PBE+D3 predicts that ordered Sn$_{0.25}$Ge$_{0.25}$Si$_{0.5}$S$_{2}$ (space group Pmmm, #47) has a density of states within about 0.4 eV of the Fermi energy of 0.219 states/eV per atom.